Simulation summary

formula  space group  case  method  remark  specific surface energy [J/m^2]
aurostibite (AuSb₂)  -  (001) face, d_slab = 13.6 Å  DFT-PBE  -  0.3
NiPt  P6̄m2  (112̄0) face, d_slab = 9.5 Å  MEAM (force field)  -  2.0
NiAs-type CrSb  -  (112̄0) face, d_slab = 3.9 Å  MACE-MPA-0 (machine-learned potential)  -  0.8
ordered Ga₀.₅Al₀.₅N  Cm  (010) face, d_slab = 4.7 Å  PBE+D3  doubtful: it includes the strain energy of another functional's geometry  2.4
Ti4C3N  R-3m  (11-20) surface, 7.6 Å film  DFT (r2SCAN)  doubtful: it includes the strain energy of another functional's geometry  3.7
γ-TiCu  P4/nmm  (001) surface, 17.5 Å film  DFT (LDA)  doubtful: it includes the strain energy of another functional's geometry  3.1
CsLiS  P63/mmc  (11-20) surface, 6.4 Å film  DFT (r2SCAN)  -  0.4
NaLi₂H₃  P3̄m1  (101̄0) face, d_slab = 5.3 Å  DFT (LDA)  doubtful: it includes the strain energy of another functional's geometry  0.8
rock-salt ZrN  -  (110) face, d_slab = 9.7 Å  MACE-MPA-0 (machine-learned potential)  -  2.4
Cd₂Sn₃O₈  C2/m  (110) face, d_slab = 10.9 Å  MACE-MPA-0 (machine-learned potential)  -  0.9
ordered Cd₀.₅Zn₀.₅S₀.₅Se₀.₅  P3m1  (112̄0) face, d_slab = 8.2 Å  PET-OMat-S (machine-learned potential)  -  0.3
ordered InP₀.₅As₀.₅  P3m1  (112̄0) face, d_slab = 8.4 Å  PET-MAD-S 1.6 (machine-learned potential)  -  0.6
LiMg₂Sn  Cm  (010) face, d_slab = 5.0 Å  DFT (LDA)  -  0.7
InGaSe₃  R3c  (112̄0) face, d_slab = 13.6 Å  DFT-PBE  -  -0.2
ordered Cs₀.₅K₀.₅Br  R3̄m  (112̄0) face, d_slab = 7.5 Å  DFT-PBE  -  0.2
BaS  P6₃/mmc  (112̄0) face, d_slab = 10.9 Å  WC  doubtful: it includes the strain energy of another functional's geometry  0.7